Simulation summary

| Crystal | Space group | measured | Theory | Remark | Formation energy from the elements [eV/atom] |
|---|---|---|---|---|---|
| Ga4Al3N4As3 | Imm2, orthorhombic | - | DFT-HSE06 | - | -0.52 |
| P2O3 | Cmc2_1, orthorhombic | P4O6 (P21/m): formation enthalpy -1640 kJ/mol (298 K, relative to white phosphorus) | DFT-PBEsol | - | -1.58 |
| HfTaS3Se | Cm, monoclinic | - | rev-vdW-DF2 | - | -1.33 |
| Fe2Co2Ni5 | C2/m, monoclinic | - | MACE-MPA-0 (machine-learned potential) | - | -0.03 |
| HfIrCuIn | F-43m | - | DFT-PBEsol | - | -0.44 |
| Cd7MgS6Se2 | P3m1, trigonal | - | DFT-r2SCAN | - | -0.88 |
| Rh3Co5 | Pmm2, orthorhombic | - | DFT-PBEsol | - | 0.05 |
| BaPdSn2 | Cmcm, orthorhombic | - | WC | doubtful: it includes the strain energy of another functional's geometry | -0.77 |
| Ti2CoAl3 | P6_3/mmc, hexagonal | - | GAM | - | -0.43 |
| ordered W0.0625Mo0.9375 | Pm-3m, cubic | - | DFT-HSE06 | - | 0.00 |
| Pb4CdS4Te | I4/m, tetragonal | - | DFT-HSE06 | doubtful: it includes the strain energy of another functional's geometry | -0.50 |
| LaAg2GeSb | P4/nmm | - | DFT-HSE06 | doubtful: it includes the strain energy of another functional's geometry | -0.54 |